formula; space group; functional; conduction-band effective mass [m_e]
Cd₂GeSe₄; I4̄; r²SCAN+rVV10; 0.16
SrMgCdCl₆; P3̄1c; r²SCAN+rVV10; 0.55
Sr6CuRu2O12; C2/m; r2SCAN; 39.00
C12H8F12I2N2; P-1; r²SCAN+rVV10; 9.30
C9H14BrN; P21; r²SCAN+rVV10; 2.10
Gd2NiO4; I4/mmm; r²SCAN+U; 0.67
LiTa3O8; Pmma; r2SCAN; 0.92
C₁₃H₁₀Cl₅NO; P1̄; r²SCAN+rVV10; 5.20
CsLaW₂O₈; C2/c; r2SCAN; 3.90
Co₃CrO₈; Cc; r²SCAN+U; 3.60
Na₃Ca₂TaSe₆; C2/m; r²SCAN+rVV10; 1.00
zero-dimensional perovskite Cs4PbBr6; R-3c; r²SCAN+rVV10; 1.30
K₃Sb₄O₁₀(BO₃); P1̄; r2SCAN; 0.44
ScNbRh₂Bi₂; Pmn2₁; r2SCAN; 0.83
K₂Na₂HgSb₂; R3̄m; r²SCAN+rVV10; 0.36
Rb₂HgPb; Cmcm; r2SCAN; 0.63
TlHgScF₆; P312; r2SCAN; 1.10
BaSrZnSe₃; Pnma; r²SCAN+rVV10; 0.41
C₁₇H₁₈N₄S; P1̄; r²SCAN+rVV10; 2.60
Ca6MnN5; P63/mcm; r2SCAN; 3.30
YbMnF₆; P1̄; r²SCAN+U; 13.00
KSrScSi2O7; P21/c; r2SCAN; 3.10
Tl3Ho3US8; R-3m; r²SCAN+rVV10; 10.00
Rb₂TlScF₆; R3̄; r2SCAN; 1.90